Calculated properties

AgCuAl(11-20) surface (R3m), 4.3 Å thick | PBE | average distance from each atom to its closest neighbor 2.537 Å | slab thickness between the outermost nuclei 2.937 Å | shortest interatomic distance 2.399 Å
AuCuSn$_8$(010) surface (C222), 17.4 Å thick | PBEsol | average distance from each atom to its closest neighbor 2.745 Å | slab thickness between the outermost nuclei 14.35 Å | shortest interatomic distance 2.675 Å